| Crystal | Symmetry | System | Theory | Average Mössbauer isomer shift (IS) referenced to iridium metal [mm/s] |
|---|---|---|---|---|
| Ba2Ir4GaGe4 | Cmcm, #63 | iridium-193 Mössbauer spectra | r²SCAN | -0.29 |
| NiIr2Ga3 | P-3m1, #164 | iridium-193 Mössbauer spectra | r²SCAN | -0.66 |
| Sr2Ir4Ga3Ge | P-4m2, #115 | iridium-193 Mössbauer spectra | r²SCAN | 0.43 |
| Zr2MnIr3Si4 | P-4m2, #115 | iridium-193 Mössbauer spectra | r²SCAN | 0.95 |
| La6RhIr2Pt | R3, #146 | iridium-193 Mössbauer spectra | r²SCAN | 3.48 |
| Co3Ni2Ir6 | P-1 | 193Ir Mössbauer spectrum | r²SCAN | 0.59 |
| BaIr4S8 | C2/m | 193Ir Mössbauer spectrum | r²SCAN | -0.49 |
| Nb2RhIr3 | Cmmm, #65 | iridium-193 Mössbauer spectra | r²SCAN | 0.82 |
| PbIr4S8 | C2, #5 | iridium-193 Mössbauer spectra | r²SCAN | -0.45 |
| Ir3Cu2 | R-3m, #166 | iridium-193 Mössbauer spectra | r²SCAN | 0.25 |
| RhIr6Pt | P4/mmm, #123 | iridium-193 Mössbauer spectra | r²SCAN | -0.01 |
| NiIr3 | P-6m2, #187 | iridium-193 Mössbauer spectra | r²SCAN | 0.18 |